At the r2SCAN meta-GGA level, Ni diffusion along the (11-24)[1-100] symmetric tilt grain boundary in hcp Ru (remark: this method missed its lab check) shows a substitutional Ni energy relative to the most stable Ni site there of 0.00 eV, an energy of the Ni–vacancy pair on the Ru lattice sites above the Ni ground-state configuration there of 1.39 eV and a Ni interstitial(cy) energy relative to the Ni ground-state configuration there of 0.25 eV.